We ran ωB97X-D3(BJ) on the transition state of the gas-phase ligand exchange Hf(N(CH3)2)3Cp + AlCl3 → Hf(N(CH3)2)3Cl + AlCpCl2 (singlet path) and found that its r_Hf–C (breaking bond) is 2.51 Å, its order of the breaking hafnium-carbon bond from Mayer analysis is 1.52, its r_Al–Cl (breaking bond) is 2.91 Å, its order of the breaking aluminum-chlorine bond from Mayer analysis is 0.17, its r_Hf–Cl (forming bond) is 2.50 Å and its Mayer bond order of the incipient Hf···Cl bond is 0.82.